Computed values

Formula; Space group; Case; Method; Remark; Result
ZrHfO₄; #7; silicon-oxygen pair (Si_Hf–Oᵢ), polar orthorhombic phase, Hf and Zr in alternate (001) planes, charge +1, spin 1/2, about C1 symmetry, nucleus: O with 2 Zr at 2.11 to 2.29 Å and 2 Hf at 2.16 to 2.27 Å, 3.51 Å from the atom with the most spin; PBEsol on HSE06 geometries; this charge is never the stable one; "¹⁷O isotropic hyperfine coupling constant -6.92 MHz; anisotropic ¹⁷O hyperfine coupling constant b (A∥ = a + 2b) -7.23 MHz; electric quadrupole interaction constant eQV_zz/h of O-17 -1.34 MHz; Voronoi spin population of the atom 0.044 electrons"
amorphous ternary oxide containing gallium and zinc in a mole ratio of 1 to 5; -; "Zn atom (bonded to 4 O; 4.00 Å from the defect) at an O vacancy holding one H (charge -1; as H on metal; the missing O was bonded to 4 Zn; nearest metals Zn at 1.9 Å, Zn at 2.0 Å, Zn at 2.1 Å, Zn at 2.2 Å and Zn at 3.4 Å)"; r²SCAN; "not checked against measurements; a learned potential made the glass; it may ionize in a larger cell; metals trap two of the electrons, and in HSE06 such forms are almost never as stable as charge +1; without the cell's charged background, about 0.2 eV higher per unit of positive charge; with the core hole its sign may differ"; "initial-state Zn 1s core-level binding energy shift relative to the Zn average in the defect-free film -0.03 eV; Zn 1s binding energy shift in the initial-state approximation, relative to the same atom without the defect -0.01 eV"
Sr-doped rock-salt CaO (8 Sr replacing Ca in 16 formula units); -; space group P1, single quasi-random configuration, relaxed stress-free cell, referred to pseudocubic axes a ≤ b ≤ c; DFT-LDA; the same calculation in PBEsol on the r2SCAN+rVV10 structure missed its lab check; "optical dielectric constant along the a axis 3.89; ε∞ (E ∥ b) 3.89; high-frequency dielectric constant along c 3.89"
W adatom on the Si-terminated (101) surface of C11b WSi₂; -; lowest-energy termination, no surface reconstruction; RPBE + transition-state theory with r2SCAN vibrations; "the same calculation in r2SCAN missed its lab check on pure metals' adatoms; a lower path may exist; uses lower magnetic states in which it wasn't relaxed; this ideal face wouldn't be stable in equilibrium; may not be converged with the cell's size"; "log₁₀ δD (surface mass transport, cm³/s, 100 °C, across [010], stoichiometric) -61.7; log₁₀ δD (surface mass transport, cm³/s, 300 °C, across [010], stoichiometric) -43.1; log₁₀ δD (surface mass transport, cm³/s, 400 °C, across [010], stoichiometric) -37.9"